Simulation summary

formula; space group; system; method; remark; result
AgAlTe2; I-42d; W substituting for Al, 1 in 8; DFT-r2SCAN; -; "total magnetization of the cell 1 μB; maximum spin magnetic moment on a single atom 0.689 μB"
Fr2MoOCl5; I4mm, #107; point defect Mo_i^{0}, 36-atom cell; DFT-PBEsol; -; "total magnetization of the cell 6 μB; maximum spin magnetic moment on a single atom 1.462 μB"
ScNbCo2Sb2; Pmn21, #31; point defect Sc_Nb^{0}, 24-atom cell; DFT-r2SCAN; doubtful: the moment doesn't fit the electron count, so bands are partly filled on this k-mesh; "total magnetization of the cell 1.253 μB; maximum spin magnetic moment on a single atom 0.215 μB"
KBr3; R-3m, #166; point defect Se_Br (2-fold site), 1 in 24; r²SCAN+rVV10; -; "total magnetization of the cell 1 μB; maximum spin magnetic moment on a single atom 0.570 μB"
CdZn5S4Se2; Pm, #6; point defect Bi_Se (site 1 of 2), 1 in 4; WC; doubtful; "total magnetization of the cell 0.111 μB; maximum spin magnetic moment on a single atom 0.019 μB"
Ta2SnO6; C2/c; Cr substituting for Ta, 1 in 8; r²SCAN+rVV10; -; total magnetization of the cell 1 μB
alpha-SrSiO3; C2/c; Sb substituting for Si (site 2 of 2), 1 in 6; DFT-r2SCAN; -; "total magnetization of the cell 1 μB; maximum spin magnetic moment on a single atom 0.284 μB"
CaMnF6; Fm-3m, #225; point defect Fe_Mn, 1 in 4; HLE17; -; "total magnetization of the cell 13 μB; maximum spin magnetic moment on a single atom 3.550 μB"